Simulation summary

We ran ωB97M(2) with measured sublimation enthalpies on the reaction MoOF4(g) + 7/4 chd(g) → Mo(s) + 5/3 C6H6(g) + 1/2 CO2(g) + 4 HF(g) (chd: 1,3-cyclohexadiene) (remark: the same calculation in ωB97M-V missed its lab check) and found that its reaction enthalpy at 298 K is 0.11 eV. When the reaction Ru(acac)2(CO)2(g) + 1/3 CH3CH(CH3)OH(g) → Ru(s) + Hacac(g) + 1/3 CH3C(CH3)O(g) + 10/3 CH2CO(g) + 1/3 CO2(g) (Hacac: acetylacetone (enol), acac: acetylacetonate) is calculated with ωB97M-V with measured sublimation enthalpies (remark: this method missed its lab check), the reaction enthalpy at 298 K is 3.96 eV.